W2Cu3Ga8 [I-43d, #220] was studied in r2SCAN meta-GGA, where its shear elastic modulus equals 63.5 GPa, its Young's modulus E equals 163 GPa, its Poisson's ratio equals 0.28, its D_calc equals 8.76 g/cm3, its bulk modulus (K) equals 124 GPa and its Ranganathan–Ostoja-Starzewski anisotropy index equals 0.68.
Within r2SCAN meta-GGA, tetragonal GeP [I4mm] is found to have an imaginary part of the interband dielectric function at 0.5 eV of 0.00, an imaginary part of the interband dielectric function at 0.75 eV of 0.00, an imaginary part of the interband dielectric function at 1 eV of 0.00, an imaginary part of the interband dielectric function at 1.25 eV of 0.33, an imaginary part of the interband dielectric function at 1.5 eV of 8.2 and an imaginary part of the interband dielectric function at 2 eV of 12.
Within r2SCAN meta-GGA, Y2MnPt3Si4 [P-4m2, #115] is found to have a shear elastic modulus of 61.7 GPa, a Young's modulus E of 162 GPa, a Poisson's ratio of 0.32, a D_calc of 9.05 g/cm3, a bulk modulus (K) of 147 GPa and a Ranganathan–Ostoja-Starzewski anisotropy index of 0.29.
Within r2SCAN meta-GGA, Sc2Ru5InSi2 [P4/mbm, #127] is found to have a 5p orbital population per In atom (occupied states) of 2.2, a centre of gravity of the occupied In 5p states with respect to the Fermi energy of -2.91 eV, a 3p orbital population per Si atom (occupied states) of 2.6 and a centre of gravity of the occupied Si 3p states with respect to the Fermi energy of -4.13 eV.
Within r2SCAN+rVV10 shifted to the HSE06 gap, CsTlY2S4 [P-6m2] is found to have a no(589 nm) of 2.49 and a n (E ∥ c, λ = 589 nm) of 2.51.
MnCr2AsO8 [Cmmm, #65] was studied in r2SCAN+U, where its C_abs/V of a small sphere in water (400–700 nm) equals 4.4 μm²/μm³ and its C_abs/V of a small sphere in water (700–1350 nm) equals 4.7 μm²/μm³.
Within r2SCAN+rVV10 shifted to the HSE06 gap, KAgTeCl6 [P312, #149] is found to have a no(589 nm) of 2.06 and a n (E ∥ c, λ = 589 nm) of 1.99.
Within r2SCAN meta-GGA, Ba2Mg3In5 [P-4m2, #115] is found to have an electric field gradient Vzz at Ba of 4.66 ×10²¹ V/m², an EFG asymmetry parameter η at the Ba site of 0.61, a magnitude of e²qQ/h at the Ba site of 26.6 MHz and a highest ν_NQR(Ba) of 14.1 MHz.